the gas-phase reaction ZrPh(OMe)3 → Zr(OMe)3 + Ph
functional: a collision-limit estimate on ωB97M-V//PBE0-D3(BJ)
remark: not checked against measurements
log10(k∞,max/s⁻¹) at 200 °C: -18.4
log10(k∞,max/s⁻¹) at 300 °C: -11.7
log10(k∞,max/s⁻¹) at 400 °C: -7.1

beta-silicon nitride, Ce_Si
functional: HSE06 hybrid DFT
remark: not checked against measurements
zero-phonon line for hole capture in charge state -1: 3.05 eV
reorganization energy for hole capture by the q = -1 defect: 0.73 eV
⟨ħω⟩ (h⁺ capture, initial q = -1): 101 meV
HR factor S, lower limit (h⁺ capture, charge state -1): 7.2
classical activation energy for non-radiative capture of a hole by the defect with charge -1: 1.84 eV
peak photon energy emitted if hole capture by the -1 charge state is radiative: 2.32 eV

the gas-phase dissociative ionization e⁻ + SnH2I → SnHI⁺ + H + 2 e⁻
functional: CCSD(T)//ωB97X-D3(BJ)
remark: not checked against measurements
thermochemical threshold at 0 K: 10.31 eV

surface reaction Mo(CO)3(ad) → Mo(CO)2(ad) + CO(ad) on Si-terminated MoSi2(10-11) (hexagonal phase)
functional: r²SCAN+rVV10//rev-vdW-DF2
remark: the same calculation in rev-vdW-DF2 missed its lab check; no saddle, and the path may rise further; the top lies below the separated reactants or products
energy of the highest point on the proposed path relative to the adsorbed reactant: 0.35 eV

(0001) face of ruthenium with 25% of its hcp hollows filled by oxygen in a 2×2 superstructure, C atom (in C11H13Hf; bonded to 3 H and Hf) of reacted HfCp2Me2 (split into C11H13Hf (on O) and CH3 (on Ru)), coverage 0.99 per nm²
functional: r²SCAN ΔSCF on r²SCAN+rVV10 geometries
remark: its lab check passed, but had no case like this; other products may be lower
C 1s core-electron binding energy (CEBE) from E_F on a scale anchored to one measured line: 282.65 eV

distorted, bare (100) slab of cubic TaN, Cl atom (bonded to Ta of the surface) of reacted SiH2Cl2 (split into ClH2Si (on Ta) and Cl (on Ta)), coverage 0.65 per nm²
functional: r²SCAN on r²SCAN+rVV10 geometries
remark: the thin slab distorts; the surface is metastable, as it has a lower form; other products may be lower
Bader atomic charge q(Cl) in the electronic ground state: -0.67 e
Bader charge of Cl with the core hole (hole charge included): -0.01 e
Bader electrons gained by the adsorbate upon core-hole creation (overestimates the charge transfer): 0.41

non-crystalline InGaZnO4 formed by cooling at 270 kelvin per picosecond, O atom (neighbours Zn at 2.09 Å (which has 4 O), In at 2.11 Å (5 O), In at 2.19 Å (6 O), In at 2.22 Å (5 O); 2.65 Å from the defect) at an O vacancy (charge 0; the missing O was bonded to 2 In and 1 Ga; nearest metals Ga at 1.7 Å, In at 2.0 Å, In at 2.5 Å, Zn at 2.9 Å and In at 3.0 Å)
functional: LAK on r²SCAN geometries
remark: such values missed their lab check; a learned potential made the glass; the sign means little, as η is near 1
electric quadrupole coupling constant C_Q of the O-17 nucleus: -2.30 MHz
η_Q: 0.99

solid-to-gas conversion of 1/3 Os3(CO)12 into OsC4O4, molecular crystal, space group P21/c, 4 formula units per primitive cell
functional: rev-vdW-DF2
remark: this method missed its lab check on differences between like compounds
zero-point energy difference (gas − solid): -5.6 kJ/mol

gaseous Ni(acac)2, 10 Pa in 100 Pa of N2, acac: acetylacetonate
functional: unimolecular rate theory on r²SCAN-D4//PBE0-D3(BJ)
remark: the same calculation in ωB97M-V missed its lab check on main-group rates; the fastest channel needs a change of spin, so may be far slower; the program warned about an electronic state; a ground state's spin is unsure
decadic logarithm of the maximum total rate coefficient for single-step unimolecular decomposition in s⁻¹ at 100 °C: -18.6
decadic logarithm of the maximum total rate coefficient for single-step unimolecular decomposition in s⁻¹ at 200 °C: -10.0
decadic logarithm of the maximum total rate coefficient for single-step unimolecular decomposition in s⁻¹ at 300 °C: -4.3
decadic logarithm of the maximum total rate coefficient for single-step unimolecular decomposition in s⁻¹ at 400 °C: -0.3
temperature at which the upper bound on the total single-step unimolecular decomposition rate constant reaches 0.01 s⁻¹: 355 °C

an isolated pair of neutral Sc and Hf atoms, lowest electronic state found, relative to the separate atoms
functional: scalar-relativistic MP2
remark: not checked against measurements; lacks spin-orbit coupling, which matters here; less sure, as one determinant describes the pair poorly
interaction energy ΔE_int at 1.8 Å: 1.903 eV
interaction energy ΔE_int at 2 Å: -0.028 eV

amorphous indium gallium zinc oxide with an atomic ratio of In:Ga:Zn = 1:2:1, O vacancy holding one H (charge 0; as H on metal; the missing O was bonded to 2 Ga and 1 Zn; nearest metals Ga at 1.6 Å, Zn at 2.1 Å, Ga at 2.3 Å, Ga at 3.1 Å and Zn at 3.1 Å)
functional: HSE06 on r²SCAN geometries
remark: not checked against measurements; a learned potential made the glass; this form is never the stable one in HSE06
overall ESR hyperfine broadening from In, Ga and H nuclei (standard deviation σ): 59.9 mT
rms EPR linewidth ΔB_rms (whole pattern, In, Ga and H hyperfine structure, top-contributing nucleus left out): 4.1 mT
unpaired-spin participation ratio relative to the cell size (about 170 atoms): 0.037

Cu(111) with 1.1×10¹⁴ cm⁻² I adsorbed on the terrace, etch step *CuI + *I → CuI2(g) (the Cu is an adatom, and takes I from the terrace), 0.88 nm² cell
functional: transition-state theory on rev-vdW-DF2//r²SCAN+rVV10
remark: not checked against measurements; the products lie above the transition state
log10 of the rate coefficient for barrier crossing in s⁻¹ at 25 °C: 11.1
log10 of the rate coefficient for barrier crossing in s⁻¹ at 250 °C: 11.7
log10 of the rate coefficient for barrier crossing in s⁻¹ at 600 °C: 12.0